First-principles data

## SrIrO3 [Cmcm]
SevenNet-l3i5 (machine-learned potential) results
volume per atom: 12.7 Å³ per atom

## BaTaO3 (barium tantalum oxide) [Pm-3m]
MACE-MPA-0 (machine-learned potential) results
volume per atom: 14.1 Å³ per atom